Computed values

| formula | system | functional | remark | result |
|---|---|---|---|---|
| FE-phase ZrO2 (Pca21) with [Sr] = 6.25% of cation sites, compensating [V_O] = 3.12% of O sites and the dopants filling consecutive cation c-planes one by one | stress-free, Zr30Sr2O62 cell, uniform polarization reversal with the polar and spacer layers swapping roles | r2SCAN+rVV10 | - | volume per cation site (at the transition state) 34.60 Å³; calculated band gap (at the transition state) 3.64 eV |
| Ba-substituted Pbca ZrO2 (antipolar orthorhombic), Ba/(all cations) = 9.38%, compensating O vacancy site fraction = 4.69% | stress-free, one quasi-random Zr29Ba3O61 cell | r2SCAN+rVV10 | - | volume per cation site 34.88 Å³ |
| wurtzite GaN alloyed with Gd at 41.7% of the cation sites | stress-free, one quasi-random Ga28Gd20N48 cell | r2SCAN+rVV10 | - | volume per cation site 28.08 Å³; c/a ratio 1.558; mean internal parameter u 0.3894 |
| polar orthorhombic (Pca21) HfO2 with Bi on 6.25% of the cation sites and compensating vacancies on 1.56% of the O sites | stress-free, one quasi-random Hf30Bi2O63 cell, uniform polarization reversal with oxygen crossing the cation planes, through Pbcm | r2SCAN+rVV10 | - | volume per cation site (at the transition state) 32.90 Å³; calculated band gap (at the transition state) 3.10 eV |
| Sc-doped, O-deficient tetragonal Hf0.5Zr0.5O2 (P42/nmc) with Sc on 6.25% of cation sites and compensating vacancies on 1.56% of O sites | clamped to the polar phase's (111) plane at +3% biaxial strain, in its own lowest orientation, one quasi-random Hf15Zr15Sc2O63 cell | r2SCAN+rVV10 | the tetragonal cell is distorted, and is tetragonal only on average | volume per cation site 34.08 Å³; mean in-plane stress (positive if tensile) 4.3 GPa |
| wurtzite AlN alloyed with B at 8.33% of the cation sites | (0001) film at +3% biaxial strain, one quasi-random Al44B4N48 cell | r2SCAN+rVV10 | - | volume per cation site 20.73 Å³; c/a ratio 1.527; mean internal parameter u 0.3895; mean in-plane stress (positive if tensile) 13.2 GPa |
| polar orthorhombic (Pca21) Hf0.5Zr0.5O2 with Al on 12.5% of the cation sites, Ce on 6.25% of the cation sites and compensating vacancies on 3.12% of the O sites | stress-free, one quasi-random Hf13Zr13Al4Ce2O62 cell, uniform polarization reversal with oxygen crossing the cation planes, through Pbcm | r2SCAN+rVV10 | - | volume per cation site (at the transition state) 32.20 Å³; calculated band gap (at the transition state) 1.59 eV |
| polar orthorhombic (Pca21) HfO2 | stress-free, uniform polarization reversal with the polar and spacer layers swapping roles | r2SCAN+rVV10 | another path to the same state is lower | volume per cation site (at the transition state) 35.16 Å³; calculated band gap (at the transition state) 5.71 eV |
| polar orthorhombic (Pca21) HfO2 with Ti on 6.25% of the cation sites | (111) film at 0% biaxial strain, one quasi-random Hf30Ti2O64 cell, lowest unconstrained path found for polarization reversal in 32 formula units | r2SCAN+rVV10 | - | volume per cation site (at the transition state) 33.15 Å³; calculated band gap (at the transition state) 3.27 eV |
| wurtzite Al0.67Sc0.33N alloyed with Lu at 4.17% of the cation sites | stress-free, one quasi-random Al30Sc16Lu2N48 cell, uniform polarization reversal through the layered hexagonal structure | r2SCAN+rVV10 | - | volume per cation site (at the transition state) 22.42 Å³; c/a ratio (at the transition state) 1.282; calculated band gap (at the transition state) 1.83 eV |
| wurtzite Al0.67Sc0.33N alloyed with Ga at 16.7% of the cation sites | stress-free, one quasi-random Al24Sc16Ga8N48 cell, uniform polarization reversal through the layered hexagonal structure | r2SCAN+rVV10 | - | volume per cation site (at the transition state) 22.24 Å³; c/a ratio (at the transition state) 1.275; calculated band gap (at the transition state) 2.04 eV |
| wurtzite GaN alloyed with Y at 33.3% of the cation sites | (0001) film at +3% biaxial strain, one quasi-random Ga32Y16N48 cell, lowest unconstrained path found for polarization reversal in 48 formula units | r2SCAN+rVV10 | - | volume per cation site (at the transition state) 27.47 Å³; c/a ratio (at the transition state) 1.480; calculated band gap (at the transition state) 1.69 eV |